formula	space group	functional	remark	energy of mixing from NaTaN2 and AgTaN2 in the I-42d structure [meV/atom]
NaAgTa2N4	#82	r2SCAN meta-GGA	doubtful: it includes the strain energy of another functional's geometry	1.256